harmonic transition-state theory on optB88-vdW//rev-vdW-DF2 gives splitting of chemisorbed SiClF into adsorbed SiF and a chlorine adatom on Si-terminated TaSi<sub>2</sub>(10-12) (remark: the same calculation in rev-vdW-DF2 missed its lab check on barriers; the saddle is mainly another motion than the bond's breaking) a log10 of the forward rate coefficient in s⁻¹ at 200 °C of 8.4, a log10 of the forward rate coefficient in s⁻¹ at 300 °C of 9.0, a log10 of the forward rate coefficient in s⁻¹ at 400 °C of 9.5 and a 300 °C reverse rate constant per site at unit coverages, log10(k/s⁻¹) of 5.5. harmonic transition-state theory on r2SCAN+rVV10//rev-vdW-DF2 predicts that SiICH3* dissociation to SiCH3* + I* on Si-terminated PtSi(011) (cell axes ordered b < a < c) (remark: the same calculation in rev-vdW-DF2 missed its lab check on barriers) has a log10 of the forward rate coefficient in s⁻¹ at 200 °C of 9.9, a log10 of the forward rate coefficient in s⁻¹ at 300 °C of 10.3, a log10 of the forward rate coefficient in s⁻¹ at 400 °C of 10.6 and a 300 °C reverse rate constant per site at unit coverages, log10(k/s⁻¹) of 6.7. harmonic transition-state theory on RPBE//rev-vdW-DF2 gives the reaction Al(hfac)(CH3)* → Al(CH3)* + hfac* on Rh(211) (hfac: hexafluoroacetylacetonate) a log10 of the forward rate coefficient in s⁻¹ at 200 °C of 2.7, a log10 of the forward rate coefficient in s⁻¹ at 300 °C of 4.7, a log10 of the forward rate coefficient in s⁻¹ at 400 °C of 6.1 and a 300 °C reverse rate constant per site at unit coverages, log10(k/s⁻¹) of 10.5. harmonic transition-state theory on rev-vdW-DF2 gives the loss of one Cl atom from adsorbed AlCl3 to the Ru(0001) surface, leaving AlCl2* and Cl* (remark: this method missed its lab check on barriers; it probably has a faster way to split; no saddle, as the path falls straight to the products) a log10 of the forward rate coefficient in s⁻¹ at 200 °C of 13.0, a log10 of the forward rate coefficient in s⁻¹ at 300 °C of 13.1, a log10 of the forward rate coefficient in s⁻¹ at 400 °C of 13.1, a 300 °C reverse rate constant per site at unit coverages, log10(k/s⁻¹) of 9.7 and a log10 γ at 300 °C, γ = reaction probability per gas-surface collision of 0.0. harmonic transition-state theory on RPBE//rev-vdW-DF2 gives the reaction CH2CC* → CHCC* + H* on Al/Co-terminated CoAl(110) a log10 of the forward rate coefficient in s⁻¹ at 200 °C of 1.5, a log10 of the forward rate coefficient in s⁻¹ at 300 °C of 3.3, a log10 of the forward rate coefficient in s⁻¹ at 400 °C of 4.6 and a 300 °C reverse rate constant per site at unit coverages, log10(k/s⁻¹) of 6.2. harmonic transition-state theory on optB88-vdW//rev-vdW-DF2 predicts that splitting of chemisorbed CH<sub>2</sub> into adsorbed CH and a hydrogen adatom on Si-terminated NiSi<sub>2</sub>(111) (remark: the same calculation in rev-vdW-DF2 missed its lab check on barriers) has a log10 of the forward rate coefficient in s⁻¹ at 200 °C of -1.9, a log10 of the forward rate coefficient in s⁻¹ at 300 °C of 0.7, a log10 of the forward rate coefficient in s⁻¹ at 400 °C of 2.6 and a 300 °C reverse rate constant per site at unit coverages, log10(k/s⁻¹) of 4.0. harmonic transition-state theory on optB88-vdW//rev-vdW-DF2 gives the reaction Al(dmap)(CH3)* → Al(dmap)* + CH3* on Ni(111) (dmap: 1-dimethylamino-2-propoxide) (remark: the same calculation in rev-vdW-DF2 missed its lab check on barriers) a log10 of the forward rate coefficient in s⁻¹ at 200 °C of 8.3, a log10 of the forward rate coefficient in s⁻¹ at 300 °C of 9.0, a log10 of the forward rate coefficient in s⁻¹ at 400 °C of 9.6 and a 300 °C reverse rate constant per site at unit coverages, log10(k/s⁻¹) of 7.7. harmonic transition-state theory on r2SCAN+rVV10//rev-vdW-DF2 gives *Rh(CH<sub>2</sub>CHCH<sub>2</sub>)(CO)<sub>2</sub> → *Rh(CH<sub>2</sub>CHCH)(CO)<sub>2</sub> + *H on the Al/Rh-terminated RhAl(110) facet (remark: the same calculation in rev-vdW-DF2 missed its lab check on barriers) a log10 of the forward rate coefficient in s⁻¹ at 200 °C of 3.1, a log10 of the forward rate coefficient in s⁻¹ at 300 °C of 4.8, a log10 of the forward rate coefficient in s⁻¹ at 400 °C of 6.1, a 300 °C reverse rate constant per site at unit coverages, log10(k/s⁻¹) of 3.9 and a log10 γ at 300 °C, γ = reaction probability per gas-surface collision of 0.0.